{"formula": "gas-phase reaction ZrCl4(PMe3) → ZrCl4 + PMe3", "xc": "ωB97M(2)//PBE0-D3(BJ)", "remark": "not checked against measurements", "bond dissociation enthalpy at 298 K [kJ/mol]": 98.8}
{"formula": "the gas-phase reaction PtCl4 → PtCl3 + Cl", "xc": "PBE0-D3(BJ)", "remark": "not checked against measurements; the functionals disagree widely", "bond dissociation enthalpy at 298 K [kJ/mol]": 192.0, "ΔS(298 K, 1 bar) for the reaction [J/(mol K)]": 147}
{"formula": "gas-phase reaction Pd(hfac)2 → Pd(hfac) + hfac", "case": "hfac: hexafluoroacetylacetonato", "xc": "r2SCAN-D4//PBE0-D3(BJ)", "remark": "not checked against measurements; the functionals disagree widely", "bond dissociation enthalpy at 298 K [kJ/mol]": 376.5}
{"formula": "gas-phase reaction CuCl(NH3) → CuCl + NH3", "xc": "ωB97M-V//PBE0-D3(BJ)", "remark": "this method missed its lab check", "bond dissociation enthalpy at 298 K [kJ/mol]": 167.3, "Gibbs free energy of reaction at 298 K and 1 bar [kJ/mol]": 126, "Gibbs free energy of reaction at 500 K and 1 bar [kJ/mol]": 98, "Gibbs free energy of reaction at 700 K and 1 bar [kJ/mol]": 70}
{"formula": "gas-phase reaction Mg(acac)2(PH3) → Mg(acac)2 + PH3", "case": "acac: acetylacetonato", "xc": "ωB97M(2)//PBE0-D3(BJ)", "remark": "not checked against measurements; a ligand is only loosely held", "bond dissociation enthalpy at 298 K [kJ/mol]": 10.1}
{"formula": "the gas-phase reaction SiMe3(NSi2H6) → SiMe3 + NSi2H6", "case": "NSi2H6: disilylamido", "xc": "r2SCAN-D4//PBE0-D3(BJ)", "remark": "not checked against measurements", "bond dissociation enthalpy at 298 K [kJ/mol]": 449.6}
{"formula": "gas-phase reaction Mg(acac)2(py) → Mg(acac)2 + pyridine", "case": "acac: acetylacetonato, py: pyridine", "xc": "PBE0-D3(BJ)", "remark": "not checked against measurements", "bond dissociation enthalpy at 298 K [kJ/mol]": 60.3, "ΔS(298 K, 1 bar) for the reaction [J/(mol K)]": 158}
{"formula": "gas-phase reaction Al(iPrCp)3 → Al(iPrCp)2 + iPrCp", "xc": "ωB97M(2)//PBE0-D3(BJ)", "remark": "not checked against measurements", "bond dissociation enthalpy at 298 K [kJ/mol]": 276.7}